compound	symmetry	method	average volume per atom [Å3/atom]
ScPtPdIn	#216	MACE-MPA-0 (machine-learned potential)	17.9